According to PBEsol ΔSCF on r²SCAN+rVV10 geometries, a Ru atom (bonded to 7 C, and to W of the surface) of intact adsorbed tricarbonyl(2,3-dimethylbutadiene)ruthenium on adsorbate-free W(110) (coverage 0.88 per nm²) (remark: its lab check passed, but had no case like this; its calibration, in a metal, may not carry over; at best metastable, as a reacted form is lower; less sure for a transition metal in a compound) has a binding energy of the Ru 3d5/2 photoemission line (zero at the Fermi level, calibrated using one measured line) of 280.65 eV.